First-principles data

Calculations on O at a vacancy of Au near Au on Al's site in purple gold [Fm-3m] with PBEsol (remark: not checked against measurements) yield a formation energy relative to that of interstitial O next to a vacancy of Al of -1.12 eV.